{"formula": "(10-11) A-type Lu2O3 surface", "sg": "P-3m1", "case": "10.9 Å film", "xc": "revPBE+D3", "ionization potential [eV]": 1.51}
{"formula": "(110) Sc2AlN3 surface", "sg": "I4/mmm", "case": "8.8 Å film", "xc": "r²SCANh", "ionization potential [eV]": 4.11}